First-principles data

Compound  Space group  Theory  Effective mass of electrons [m_0]  observed
ReO3-type calcium hexafluorozirconate  -  r²SCAN  4.30  -
C28H36N2O4S2  P-1  r2SCAN+rVV10  3.00  -
CsCrCl3  C2/c  r2SCAN+U+rVV10  6.10  -
strontium niobium oxynitride  I4/mcm  r²SCAN  0.49  -
NaLiSnBr4  Imma  r2SCAN+rVV10  0.57  -
Ba3PoO6  P2_1/c  r²SCAN  0.74  -
Li2B2Se5  C2/c  r²SCAN  0.82  -
wurtzite InSb  P63mc  r2SCAN+rVV10  0.02  InSb (F-43m): electron mass 0.0145 m_e (density-of-states)